Computed values

According to DFT-PBE, Cd₂BaPAs (P4mm) has an effective mass of electrons of 0.21 m_e.
At the DFT-PBEsol level, TiSiO₄ (F-43m) (pressurized to 3 GPa) (remark: doubtful) shows an effective mass of electrons of 3.40 m_e.
At the DFT-PBE level, PbSnCaCl₆ (P312) (biaxially strained by -1.2% in the (0001) plane) (remark: doubtful) shows an effective mass of electrons of 0.58 m_e.
According to DFT-PBEsol, a nanosheet of Bi₂Te₃ has an effective mass of electrons of 0.09 m_e.